Q: What does transition-state theory on r2SCAN+rVV10 give for the reaction [C8H11O2Si]* + Ru(tmm)(CO)3 → [C8H11O2Si]Ru(tmm)(CO)2* + CO (Ru(tmm)(CO)3 = tricarbonyl(trimethylenemethane)ruthenium) at a full inhibitor layer of trimethoxy(phenyl)silane (bound by SiPh(OMe)3 + H* → SiC8H11O2* + CH4O; 2.1 per nm²), less one molecule per cell, on amorphous SiO2 with 4.1 OH per nm² (1.45 nm² cell, gas at 10 Pa) (remark: not checked against measurements; an unconfirmed saddle; one patch of a glass that a learned potential made; the reference layer relaxed to a lower form; the separated products may be too high; the slab has a lower form; with estimated vibrations)?
A: The lg(r$_{net}$ / s⁻¹) per site, competing pathways excluded, T = 150 °C is -21.6, the lg(r$_{net}$ / s⁻¹) per site, competing pathways excluded, T = 250 °C is -17.8 and the lg(r$_{net}$ / s⁻¹) per site, competing pathways excluded, T = 350 °C is -15.2.